Calculated properties

Crystal, Space group, System, Theory, Remark, Result
bare monoclinic HfO2(-111), -, "reaction GaMe3 → GaMe2* + Me* (dissociative adsorption), 1.31 nm² cell", r2SCAN+rVV10, this method missed its lab check on barriers; the saddle may be that of another motion, activation barrier (from the adsorbed state) 0.46 eV; transition-state energy (relative to the separated reactants) -1.17 eV; reverse barrier 0.11 eV
Ru, "P6₃/mmc, #194", "random distribution of In on the Ru sublattice, concentration of 12.0 per 100 host sites", PBEsol, -, typical distance from In to the nearest In 2.81 Å; typical distance from In to the nearest Ru 2.68 Å; typical distance from Ru to the nearest Ru 2.59 Å
bare hexagonal La₂O₃(0001) surface, -, "Cl atom (in Cl4Si2; bonded to Si; one of 2 alike) of reacted Si2Cl6 (split into Cl4Si2 (on La and O) and 2 × Cl (on La)), adsorbed at a surface density of 0.83 × 10¹⁴ per cm²", PBEsol ΔSCF on r2SCAN+rVV10 geometries, "not checked against measurements; other products may be lower; a little less sure, as it converged slowly", core-level Cl 2p3/2 binding-energy shift (relative to Cl bonded to Si in gaseous Si2Cl6) -2.27 eV
interstitial H in amorphous In-Zn-O with an In/Zn atomic ratio of 1/5, -, -, r²SCAN, "a learned potential made the glass; not checked against measurements; some of its traps are shallow in r2SCAN, and may ionise in a larger cell", standard deviation over sites of the energy as a hydroxyl beside two trapped electrons less that as a hydride (charge -1) 0.44 eV
amorphous indium gallium zinc oxide with an atomic ratio of In:Ga:Zn = 3:2:1, -, "Zn atom (neighbours O at 1.98, 1.98 and 1.99 Å; H at 1.67 Å; nearest metal Zn at 3.15 Å; 1.67 Å from the defect) at an O vacancy with one H 2.4 Å away (charge -1; as H on metal; the missing O was bonded to 1 In, 1 Ga and 2 Zn; the metals nearest to the vacant site are In at 1.7 Å, In at 1.9 Å, Ga at 2.5 Å, In at 2.5 Å and In at 3.4 Å)", HSE06 ΔSCF on r2SCAN geometries, "not checked against measurements; a learned potential made the glass; it may ionize in a larger cell; metals trap two of the electrons, and in HSE06 such forms are almost never as stable as charge +1; without the cell's charged background, about 0.2 eV higher per unit of positive charge", core-level Zn 2p binding-energy shift (relative to its element's mean in the defect-free film) 0.00 eV
amorphous indium gallium zinc oxide with an atomic ratio of In:Ga:Zn = 2:1:3, -, "O atom (bonded to 1 In and 2 Ga; 3.38 Å from the defect) at an O vacancy holding one H (charge +1; as H on metal; the missing O was bonded to 3 In and 1 Zn; nearest metals In at 2.0 Å, In at 2.1 Å, Zn at 2.5 Å, In at 2.6 Å and Zn at 3.2 Å)", r²SCAN, "not checked against measurements; a learned potential made the glass; without the cell's charged background, about 0.2 eV higher per unit of positive charge; with the core hole its sign may differ", initial-state O 1s binding-energy shift (relative to its element's mean in the defect-free film) 0.31 eV; initial-state O 1s binding-energy shift (relative to the same atom without the defect) 0.21 eV
O-deficient orthorhombic Pca2_1 ZrO₂ with uncompensated vacancies on 3.12% of the O sites, -, "lattice-matched to the (111) plane of the polar phase at -2% biaxial strain, in its own lowest-energy orientation, Zr₃₂O₆₂ supercell", r2SCAN+rVV10, -, mean Bader charge of Zr 2.61 e; mean Bader charge of O -1.35 e
polar o-ZrO₂ with 6.25% of the cations replaced by Sn, -, "(111) thin film, in-plane biaxial strain +2%, one Zr₃₀Sn₂O₆₄ quasirandom supercell, homogeneous ferroelectric switching with the path passing through the tetragonal polymorph", PBEsol, the same calculation in r2SCAN+rVV10 missed its lab check; real films switch at far lower fields, intrinsic coercive field from the path's steepest slope (forward) 7.0 MV/cm; intrinsic coercive field from the path's steepest slope (backward) 7.3 MV/cm
H_i near the Al₂O₃/GaAs(001) interface with As termination, -, "7.3 Å into the GaAs from interface 2, the lower As-terminated (001) face of GaAs against Al2O3, bonded to 1 As + 1 Ga at charge +1, bonded to 1 Ga at charge -1, Fermi level at the VBM of GaAs, against H2 molecules", r²SCAN, one site in one model; not checked against measurements, formation energy (charge +1) 0.94 eV; formation energy (charge 0) 1.73 eV
Ni cluster of 6 atoms on β-Si₃N₄(10-10) carrying 4.5 NH₂/nm² and 4.5 NH/nm², -, unreacted with the surface, r2SCAN+rVV10, this method missed its lab check; an atom lies within the surface; the flat form isn't level, energy of the heaped or upright form less the flat-lying form -1.09 eV
solid Ga(iPr-guan)2Cl, -, "molecular solid, space group: P21/c, formula units per primitive cell: 4, packing: hypothetical, from the Al analog", r2SCAN-D4//rev-vdW-DF2, the same calculation in rev-vdW-DF2 missed its lab check on differences between like compounds, static sublimation energy (no vibrations) 129.5 kJ/mol; sublimation enthalpy at 298 K (estimated as the static energy minus 2RT) 124.6 kJ/mol; D4 dispersion part of the static sublimation energy 85.1 kJ/mol
a (100) superlattice of anatase TiO2 and GeO2, -, "2 and 2 cation planes in turn, stress-free, space group Pmna, the ideal anatase cell's axes, single domain at 0 K and fixed strain", r2SCAN+rVV10 with PBEsol's Born charges and ε∞, this method missed its lab check, permittivity between fields of ±1 MV/cm (normal to the layers) 20.3; polarization induced by 1 MV/cm (normal to the layers) 1.71 μC/cm²; energy density stored at 1 MV/cm (normal to the layers) 0.85 J/cm³
HfZrO₄, "Pc, #7", "Sr dopant on a Hf site, total magnetization (μB): 1 for q = -1, 0 for q = -2", HSE06, one charge is never the lowest (negative U), transition level above valence band (-1/-2) 1.02 eV; transition level below conduction band (-1/-2) 4.59 eV
a Ge vacancy near the interface of GeO2 on Ge(001), -, "0.1 Å into the amorphous GeO2 from interface 2, at a site bonded to 1 Ge + 3 O", r²SCAN, one site in one model; the defect moves or rebonds away from this site; includes a wider rearrangement of the stack; the same calculation in HSE06 missed its lab check, effective correlation energy U (charge -1) -1.53 eV
amorphous indium gallium zinc oxide with an atomic ratio of In:Ga:Zn = 2:1:2, -, "In atom (with a share of the trapped electrons; neighbours O at 2.09, 2.12, 2.19 and 2.22 Å; nearest metal In at 2.87 Å; 4.29 Å from the defect) at interstitial H (charge -1; as a hydroxyl; nearest metals Zn at 2.5 Å, In at 2.8 Å, In at 3.0 Å, In at 3.1 Å and Zn at 3.2 Å)", HSE06 ΔSCF on r2SCAN geometries, "not checked against measurements; a learned potential made the glass; metals trap two of the electrons, and in HSE06 such forms are almost never as stable as charge +1; without the cell's charged background, about 0.2 eV higher per unit of positive charge", core-level In 3d binding-energy shift (relative to its element's mean in the defect-free film) -0.51 eV
β-Ga2O3, C2/m, "C on O's site next to Fe on Ga's site, charge +1, spin 2, on the Ga site with 6 O at a mean 2.00 Å and the O site with 3 Ga at a mean 1.87 Å, about Cs symmetry, nucleus: Ga with 6 O at 1.93 to 2.08 Å, 3.08 Å from the atom with the most spin, mean of 2 alike", r2SCAN on HSE06 geometries, may be spin-contaminated; the isotropic part lacks core polarization; in a test radical the isotropic part was over 25% off the all-electron value, isotropic ⁶⁹Ga hyperfine coupling a 6.83 MHz; axial ⁶⁹Ga hyperfine coupling b (A∥ = a + 2b) 0.82 MHz